DFT results

r²SCAN+rVV10 predicts that wurtzite-structure AlN containing 16.7 at.% magnesium and 16.7 at.% hafnium relative to total cations ((0001) film, 0% biaxial strain, Al₃₂Mg₈Hf₈N₄₈ SQS cell, homogeneous polarization switching via the h-BN-like structure) (remark: not checked against measurements) has a polarization switching barrier of 254.7 meV per formula unit, a reaction energy of polarization switching, E_final − E_initial, without dopant rearrangement of -6.2 meV per formula unit and a c-axis spontaneous polarization, half the polarization change on switching of 116.4 μC cm⁻². DFT-LDA gives Y-doped wurtzite Al₀.₆₇Sc₀.₃₃N with Y on 16.7% of cation sites ((0001) film, -1% biaxial strain, Al₂₄Sc₁₆Y₈N₄₈ SQS cell, homogeneous polarization switching via the h-BN-like structure) (remark: not checked against measurements) a polarization switching barrier of 167.8 meV per formula unit and a reaction energy of polarization switching, E_final − E_initial, without dopant rearrangement of -0.2 meV per formula unit. DFT-LDA predicts that Sr- and Nb-codoped o-ZrO₂ (Pca2₁), Sr at 6.25% and Nb at 12.5% of the cation sublattice (stress-free, single Zr₂₆Nb₄Sr₂O₆₄ special quasirandom structure, lowest-barrier path found without constraints for polarization reversal in 32 formula units) (remark: not checked against measurements) has a polarization switching barrier of 11.2 meV per formula unit. GGA-PBEsol predicts that polar o-Hf₀.₅Zr₀.₅O₂ with 12.5% of the cations replaced by Sc and 3.12% of the O sites left vacant as compensation ((111) film with ε_xx = ε_yy = -2% in the film plane, one Hf₁₄Zr₁₄Sc₄O₆₂ SQS supercell, all polar units switched together via the tetragonal phase) (remark: not checked against measurements; the polar phase is strongly distorted) has a polarization switching barrier of 17.1 meV per formula unit, a reaction energy of polarization switching, E_final − E_initial, without dopant rearrangement of 10.8 meV per formula unit and a c-axis spontaneous polarization, half the polarization change on switching of 41.5 μC cm⁻². r²SCAN+rVV10 gives polar orthorhombic (Pca21) Hf0.5Zr0.5O2 with Zn on 3.12% of the cation sites and W on 3.12% of the cation sites (stress-free, one quasi-random Hf15Zr15ZnWO64 cell, uniform polarization reversal with oxygen crossing the cation planes, through Pbcm) (remark: not checked against measurements) a polarization switching barrier of 144.2 meV per formula unit, a reaction energy of polarization switching, E_final − E_initial, without dopant rearrangement of 0.1 meV per formula unit and a c-axis spontaneous polarization, half the polarization change on switching of 68.5 μC cm⁻². HSE06 on r²SCAN+rVV10 geometries gives Ca-doped wurtzite ZnS with Ca on 16.7% of cation sites (zero stress, single Zn₄₀Ca₈S₄₈ SQS, homogeneous polarization switching via the nonpolar h-BN-like phase) (remark: not checked against measurements) a polarization switching barrier of 235.6 meV per formula unit. HSE06 on r²SCAN+rVV10 geometries gives polar orthorhombic (Pca21) ZrO2 with Sr on 3.12% of the cation sites and W on 3.12% of the cation sites (stress-free, one quasi-random Zr30SrWO64 cell, lowest unconstrained path found for polarization reversal in 32 formula units) (remark: not checked against measurements) a polarization switching barrier of 11.5 meV per formula unit. GGA-PBEsol predicts that wurtzite-structure AlN containing 8.33 at.% indium and 8.33 at.% lanthanum relative to total cations (stress-free, single Al₄₀In₄La₄N₄₈ special quasirandom structure, lowest-barrier path found without constraints for polarization reversal in 48 formula units) (remark: not checked against measurements) has a polarization switching barrier of 70.7 meV per formula unit. r²SCAN+rVV10 gives polar Pca2₁ orthorhombic ZrO₂ ((101) epitaxial film, -3% biaxial strain, polarization reversal of 32 formula units along the lowest path found without constraints) (remark: not checked against measurements) a polarization switching barrier of 29.0 meV per formula unit. GGA-PBEsol gives Al- and Ta-codoped o-Hf₀.₅Zr₀.₅O₂ (Pca2₁), Al at 6.25% and Ta at 6.25% of the cation sublattice (film orientation (001), biaxial strain -2%, one Hf₁₄Zr₁₄Al₂Ta₂O₆₄ SQS, switching path: uniform, via Pbcm, oxygen through the cation planes) (remark: not checked against measurements) a polarization switching barrier of 126.7 meV per formula unit, a reaction energy of polarization switching, E_final − E_initial, without dopant rearrangement of 1.9 meV per formula unit and a c-axis spontaneous polarization, half the polarization change on switching of 70.4 μC cm⁻². HSE06 on r²SCAN+rVV10 geometries gives polar orthorhombic (Pca21) HfO2 with Sn on 6.25% of the cation sites ((111) film at 0% biaxial strain, one quasi-random Hf30Sn2O64 cell, uniform polarization reversal with oxygen crossing the cation planes, through Pbcm) (remark: not checked against measurements) a polarization switching barrier of 197.6 meV per formula unit. HSE06 on r²SCAN+rVV10 geometries gives wurtzite-structure GaN containing 8.33 at.% beryllium and 8.33 at.% zirconium relative to total cations (zero stress, single Ga₄₀Be₄Zr₄N₄₈ SQS, homogeneous polarization switching via the nonpolar h-BN-like phase) (remark: not checked against measurements) a polarization switching barrier of 361.3 meV per formula unit. r²SCAN predicts that polar o-Hf₀.₅Zr₀.₅O₂ with 6.25% of the cations replaced by Ba and 3.12% of the O sites left vacant as compensation ((001) film under -2% biaxial strain, one quasirandom Hf₁₅Zr₁₅Ba₂O₆₂ supercell, lowest of the unconstrained polarization-reversal paths found, 32 f.u. reversed) (remark: not checked against measurements; the path passes a structure below both polar states) has a polarization switching barrier of 11.8 meV per formula unit. r²SCAN gives wurtzite-structure GaN containing 8.33 at.% zinc and 8.33 at.% zirconium relative to total cations ((0001) film under -2% biaxial strain, one quasirandom Ga₄₀Zn₄Zr₄N₄₈ supercell, lowest of the unconstrained polarization-reversal paths found, 48 f.u. reversed) (remark: not checked against measurements) a polarization switching barrier of 107.4 meV per formula unit. DFT-LDA predicts that polar o-Hf₀.₂₅Zr₀.₇₅O₂ with 3.12% of the cations replaced by Sr and 1.56% of the O sites left vacant as compensation (no applied stress, one quasirandom Zr₂₄Hf₇SrO₆₃ supercell, single-domain homogeneous reversal, Pbcm-mediated, O crossing from one side of the cation planes to the other) (remark: not checked against measurements) has a polarization switching barrier of 136.6 meV per formula unit, a reaction energy of polarization switching, E_final − E_initial, without dopant rearrangement of 0.2 meV per formula unit and a c-axis spontaneous polarization, half the polarization change on switching of 64.7 μC cm⁻². r²SCAN gives polar orthorhombic (Pca21) Hf₀.₅Zr₀.₅O₂ with N on 3.12% of the anion sites and compensating vacancies on 1.56% of the O sites (film orientation (111), biaxial strain +2%, one Hf₁₆Zr₁₆O₆₁N₂ SQS, switching path: uniform, via Pbcm, oxygen through the cation planes) (remark: not checked against measurements) a polarization switching barrier of 186.2 meV per formula unit, a reaction energy of polarization switching, E_final − E_initial, without dopant rearrangement of 11.8 meV per formula unit and a c-axis spontaneous polarization, half the polarization change on switching of 71.9 μC cm⁻². GGA-PBEsol gives cation–anion codoped Pca2₁ HfO₂ (Sc on 6.25% of cation sites, H on 3.12% of anion sites) (no applied stress, one quasirandom Hf₃₀Sc₂O₆₂H₂ supercell, single-domain homogeneous reversal, Pbcm-mediated, O crossing from one side of the cation planes to the other) (remark: not checked against measurements) a polarization switching barrier of 159.2 meV per formula unit, a reaction energy of polarization switching, E_final − E_initial, without dopant rearrangement of -0.1 meV per formula unit and a c-axis spontaneous polarization, half the polarization change on switching of 66.5 μC cm⁻². GGA-PBEsol predicts that polar o-HfO₂ with 6.25% of the cations replaced by In and 1.56% of the O sites left vacant as compensation ((111) film under 0% biaxial strain, one quasirandom Hf₃₀In₂O₆₃ supercell, lowest of the unconstrained polarization-reversal paths found, 32 f.u. reversed) (remark: not checked against measurements) has a polarization switching barrier of 52.6 meV per formula unit. HSE06 on r²SCAN+rVV10 geometries gives wurtzite GaN with Li on 2.08% of the cation sites and Hf on 4.17% of the cation sites (stress-free, one quasi-random Ga45Hf2LiN48 cell, lowest unconstrained path found for polarization reversal in 48 formula units) (remark: not checked against measurements) a polarization switching barrier of 101.2 meV per formula unit. DFT-LDA predicts that B4 AlN with 8.33% As occupancy of the anion site (stress: 0, cell: Al₄₈N₄₄As₄, polarization switching: homogeneous, path: via layered hexagonal) (remark: not checked against measurements) has a polarization switching barrier of 326.0 meV per formula unit, a reaction energy of polarization switching, E_final − E_initial, without dopant rearrangement of 0.0 meV per formula unit and a c-axis spontaneous polarization, half the polarization change on switching of 126.6 μC cm⁻². GGA-PBEsol gives cation–anion codoped Pca2₁ HfO₂ (Y on 3.12% of cation sites, H on 1.56% of anion sites) (no applied stress, one quasirandom Hf₃₁YO₆₃H supercell, single-domain homogeneous reversal, Pbcm-mediated, O crossing from one side of the cation planes to the other) (remark: not checked against measurements) a polarization switching barrier of 166.3 meV per formula unit, a reaction energy of polarization switching, E_final − E_initial, without dopant rearrangement of -0.1 meV per formula unit and a c-axis spontaneous polarization, half the polarization change on switching of 67.2 μC cm⁻². r²SCAN+rVV10 predicts that polar orthorhombic ZrO₂ (space group 29) with a cation-site Sn fraction of 6.25% (film orientation (111), biaxial strain 0%, one Zr₃₀Sn₂O₆₄ SQS, switching path: uniform, via Pbcm, oxygen through the cation planes) (remark: not checked against measurements) has a polarization switching barrier of 133.5 meV per formula unit, a reaction energy of polarization switching, E_final − E_initial, without dopant rearrangement of 0.2 meV per formula unit, a c-axis spontaneous polarization, half the polarization change on switching of 68.6 μC cm⁻² and an out-of-plane component of the spontaneous polarization (P_s) of 40.0 μC cm⁻². GGA-PBEsol gives polar orthorhombic (Pca21) HfO₂ with N on 3.12% of the anion sites and compensating vacancies on 1.56% of the O sites (Hf₃₂O₆₁N₂ supercell of a (001) film at -2% biaxial strain, uniform switching path through Pbcm with oxygen crossing the cation planes) (remark: not checked against measurements) a polarization switching barrier of 154.9 meV per formula unit, a reaction energy of polarization switching, E_final − E_initial, without dopant rearrangement of 21.1 meV per formula unit and a c-axis spontaneous polarization, half the polarization change on switching of 66.4 μC cm⁻². DFT-LDA predicts that polar o-Hf₀.₅Zr₀.₅O₂ with 3.12% of the cations replaced by Ba and 1.56% of the O sites left vacant as compensation ((001) film with ε_xx = ε_yy = +1% in the film plane, one Zr₁₆Hf₁₅BaO₆₃ SQS supercell, all polar units switched together via the tetragonal phase) (remark: not checked against measurements; the tetragonal structure is distorted) has a polarization switching barrier of 58.2 meV per formula unit, a reaction energy of polarization switching, E_final − E_initial, without dopant rearrangement of 43.2 meV per formula unit and a c-axis spontaneous polarization, half the polarization change on switching of 47.5 μC cm⁻². GGA-PBEsol gives wurtzite AlN:Mg,Zr (25 cation% Mg, 25 cation% Zr, dopants filling adjacent basal cation planes sequentially) (stress: 0, cell: Al₂₄Mg₁₂Zr₁₂N₄₈, polarization switching: homogeneous, path: via layered hexagonal) (remark: not checked against measurements) a polarization switching barrier of 38.7 meV per formula unit, a reaction energy of polarization switching, E_final − E_initial, without dopant rearrangement of 0.0 meV per formula unit and a c-axis spontaneous polarization, half the polarization change on switching of 116.1 μC cm⁻². DFT-LDA gives wurtzite-structure AlN containing 12.5 at.% zinc and 4.17 at.% tungsten relative to total cations (stress-free, single Al₄₀Zn₆W₂N₄₈ special quasirandom structure, lowest-barrier path found without constraints for polarization reversal in 48 formula units) (remark: not checked against measurements) a polarization switching barrier of 87.7 meV per formula unit. GGA-PBEsol predicts that wurtzite-structure AlN containing 16.7 at.% magnesium and 16.7 at.% zirconium relative to total cations ((0001) film under 0% biaxial strain, one quasirandom Al₃₂Mg₈Zr₈N₄₈ supercell, lowest of the unconstrained polarization-reversal paths found, 48 f.u. reversed) (remark: not checked against measurements) has a polarization switching barrier of 60.1 meV per formula unit. r²SCAN predicts that polar o-Hf₀.₅Zr₀.₅O₂ with 6.25% of the cations replaced by Ag and 4.69% of the O sites left vacant as compensation (no applied stress, one quasirandom Hf₁₅Zr₁₅Ag₂O₆₁ supercell, single-domain homogeneous reversal, Pbcm-mediated, O crossing from one side of the cation planes to the other) (remark: not checked against measurements) has a polarization switching barrier of 178.1 meV per formula unit, a reaction energy of polarization switching, E_final − E_initial, without dopant rearrangement of 21.4 meV per formula unit and a c-axis spontaneous polarization, half the polarization change on switching of 66.4 μC cm⁻². GGA-PBEsol gives polar o-Hf₀.₅Zr₀.₅O₂ with 3.12% of the cations replaced by Zn and 1.56% of the O sites left vacant as compensation (film orientation (111), biaxial strain 0%, one Zr₁₆Hf₁₅ZnO₆₃ SQS, switching path: uniform, via Pbcm, oxygen through the cation planes) (remark: not checked against measurements) a polarization switching barrier of 145.7 meV per formula unit, a reaction energy of polarization switching, E_final − E_initial, without dopant rearrangement of 0.6 meV per formula unit and a c-axis spontaneous polarization, half the polarization change on switching of 66.4 μC cm⁻². GGA-PBEsol predicts that polar orthorhombic (Pca21) ZrO2 with Al on 6.25% of the cation sites and compensating vacancies on 1.56% of the O sites, with the dopants filling adjacent cation planes in turn, normal to the polar phase's c axis (stress-free, Zr30Al2O63 cell, uniform polarization reversal with oxygen crossing the cation planes, through Pbcm) (remark: not checked against measurements) has a polarization switching barrier of 108.3 meV per formula unit, a reaction energy of polarization switching, E_final − E_initial, without dopant rearrangement of -0.1 meV per formula unit and a c-axis spontaneous polarization, half the polarization change on switching of 69.1 μC cm⁻². GGA-PBEsol gives polar orthorhombic Hf₀.₅Zr₀.₅O₂ (space group 29) with a cation-site Ce fraction of 12.5% ((111) film under -2% biaxial strain, one quasirandom Hf₁₄Zr₁₄Ce₄O₆₄ supercell, lowest of the unconstrained polarization-reversal paths found, 32 f.u. reversed) (remark: not checked against measurements) a polarization switching barrier of 13.9 meV per formula unit. HSE06 on r²SCAN+rVV10 geometries predicts that w-Al₀.₇₅Sc₀.₂₅N with 6.25% Zr and 2.08% compensating vacancies on the cation sublattice ((0001) film under 0% biaxial strain, one quasirandom Al₃₂Sc₁₂Zr₃N₄₈ supercell, lowest of the unconstrained polarization-reversal paths found, 48 f.u. reversed) (remark: not checked against measurements) has a polarization switching barrier of 54.2 meV per formula unit.